First-principles data

intermetallic BaZnSn3 in I4mm by DFT-r2SCAN -> imaginary part of the dielectric constant due to interband transitions at 3 eV 19, imaginary part of the dielectric constant due to interband transitions at 5 eV 4.9
intermetallic WPd12Ga3 in P4/mmm by DFT-r2SCAN -> imaginary part of the dielectric constant due to interband transitions at 0.5 eV 52, imaginary part of the dielectric constant due to interband transitions at 0.75 eV 48, imaginary part of the dielectric constant due to interband transitions at 1 eV 45, imaginary part of the dielectric constant due to interband transitions at 1.25 eV 45, imaginary part of the dielectric constant due to interband transitions at 1.5 eV 43, imaginary part of the dielectric constant due to interband transitions at 2 eV 33
Y2CuGe3 (yttrium copper germanide) in Pmm2 by DFT-r2SCAN -> imaginary part of the dielectric constant due to interband transitions at 0.5 eV 25, imaginary part of the dielectric constant due to interband transitions at 0.75 eV 21, imaginary part of the dielectric constant due to interband transitions at 1 eV 24, imaginary part of the dielectric constant due to interband transitions at 1.25 eV 32, imaginary part of the dielectric constant due to interband transitions at 1.5 eV 23, imaginary part of the dielectric constant due to interband transitions at 2 eV 22
TaNb3Ga2C2 (tantalum niobium gallium carbide) in P3m1 by DFT-r2SCAN -> imaginary part of the dielectric constant due to interband transitions at 3 eV 19, imaginary part of the dielectric constant due to interband transitions at 5 eV 11
intermetallic LaYPd4Sn2 in R-3m by DFT-r2SCAN -> imaginary part of the dielectric constant due to interband transitions at 0.5 eV 36, imaginary part of the dielectric constant due to interband transitions at 0.75 eV 26, imaginary part of the dielectric constant due to interband transitions at 1 eV 16, imaginary part of the dielectric constant due to interband transitions at 1.25 eV 13, imaginary part of the dielectric constant due to interband transitions at 1.5 eV 11, imaginary part of the dielectric constant due to interband transitions at 2 eV 10
intermetallic Ba5Ag4Zn in P4/mmm by DFT-r2SCAN -> imaginary part of the dielectric constant due to interband transitions at 3 eV 7.3, imaginary part of the dielectric constant due to interband transitions at 5 eV 4.3
V2WFe in P4/mmm by DFT-r2SCAN -> imaginary part of the dielectric constant due to interband transitions at 3 eV 20, imaginary part of the dielectric constant due to interband transitions at 5 eV 14
Pd8AuSb2 in C2/m by DFT-r2SCAN -> imaginary part of the dielectric constant due to interband transitions at 0.5 eV 106, imaginary part of the dielectric constant due to interband transitions at 0.75 eV 50, imaginary part of the dielectric constant due to interband transitions at 1 eV 35, imaginary part of the dielectric constant due to interband transitions at 1.25 eV 28, imaginary part of the dielectric constant due to interband transitions at 1.5 eV 21, imaginary part of the dielectric constant due to interband transitions at 2 eV 17
Nb2VAuN (niobium vanadium gold nitride) in P4/mmm by DFT-r2SCAN -> imaginary part of the dielectric constant due to interband transitions at 0.5 eV 42, imaginary part of the dielectric constant due to interband transitions at 0.75 eV 38, imaginary part of the dielectric constant due to interband transitions at 1 eV 26, imaginary part of the dielectric constant due to interband transitions at 1.25 eV 24, imaginary part of the dielectric constant due to interband transitions at 1.5 eV 23, imaginary part of the dielectric constant due to interband transitions at 2 eV 24
intermetallic RhPt2Au in R-3m by DFT-r2SCAN -> imaginary part of the dielectric constant due to interband transitions at 0.5 eV 100, imaginary part of the dielectric constant due to interband transitions at 0.75 eV 78, imaginary part of the dielectric constant due to interband transitions at 1 eV 57, imaginary part of the dielectric constant due to interband transitions at 1.25 eV 36, imaginary part of the dielectric constant due to interband transitions at 1.5 eV 31, imaginary part of the dielectric constant due to interband transitions at 2 eV 22
Pd7ZnP2Te2 in I4/mmm by DFT-r2SCAN -> imaginary part of the dielectric constant due to interband transitions at 3 eV 9.3, imaginary part of the dielectric constant due to interband transitions at 5 eV 4.0
intermetallic Y2ScAl6 in P6/mmm by DFT-r2SCAN -> imaginary part of the dielectric constant due to interband transitions at 3 eV 19, imaginary part of the dielectric constant due to interband transitions at 5 eV 7.0
PtInSb in F-43m by DFT-r2SCAN -> imaginary part of the dielectric constant due to interband transitions at 3 eV 19, imaginary part of the dielectric constant due to interband transitions at 5 eV 7.6
intermetallic Rh2CrSn in P4/mmm by DFT-r2SCAN -> imaginary part of the dielectric constant due to interband transitions at 3 eV 14, imaginary part of the dielectric constant due to interband transitions at 5 eV 12
BaCa2Zn2Ge2 (barium calcium zinc germanide) in R-3m by DFT-r2SCAN -> imaginary part of the dielectric constant due to interband transitions at 3 eV 13, imaginary part of the dielectric constant due to interband transitions at 5 eV 5.5
CaAuAs in P63/mmc by DFT-r2SCAN -> imaginary part of the dielectric constant due to interband transitions at 3 eV 15, imaginary part of the dielectric constant due to interband transitions at 5 eV 7.2